First-principles data

An O atom (neighbours Ga at 1.85 Å (which has 4 O), Ga at 1.86 Å (4 O), Zn at 2.00 Å (4 O); 2.83 Å from the defect) at an O vacancy (charge +2; the missing O was bonded to 1 In and 2 Ga; nearest metals In at 2.1 Å, Ga at 2.6 Å, Ga at 2.7 Å, Ga at 2.8 Å and Zn at 3.0 Å) in amorphous InGaZnO4 was studied in HSE06 on r²SCAN geometries (remark: such values missed their lab check; a learned potential made the glass; includes a lasting rearrangement of the glass), where its nuclear quadrupole coupling constant C_Q of ¹⁷O equals 5.37 MHz and its asymmetry parameter η of the electric field gradient tensor equals 0.78.